Calculated properties

Task: estimate the DFT-r2SCAN result for substitutional Cu on Si sites at the CoSi(001)/TiN(111) interface (B20 CoSi, Ti-terminated TiN) (substituting for Si 1.1 Å from the interface plane, one solute atom per 1.15 nm², matched at 6:15 surface cells, rotated by 0°, TiN strained by 1.5% and -2.4%) (remark: not checked against measurements; an idealized interface, with no sites tried inside the TiN; r2SCAN probably overstates its magnetism; the host has moments that may be an artifact; the interface was relaxed in a higher electronic state).
Answer: E$_{seg}$ relative to a substitutional site in bulk CoSi (negative if bound) -0.37 eV